BiSbTe3 (P21/m, no. 11), ultrathin sheet, 1L nanosheet by PBE+D3(BJ) => VBM depth below vacuum 5.09 eV
ordered TiSe1.5Te0.5 (P3m1, no. 156) by PBE+D3(BJ) => formation energy -0.89 eV/atom
Li3Ag (P63/mmc), Pd substituting for Ag, 16.7% Pd by GGA-PBEsol => lattice parameter a 5.643 Å, c-axis lattice parameter 4.637 Å, average of the 12 shortest interatomic distances from the doping site 2.758 Å, volume change per atom -2.162 %
BAlN2(11-20) slab (P3m1, no. 156), 8.6 Å thin film by GGA-PBEsol => calculated Eg 2.69 eV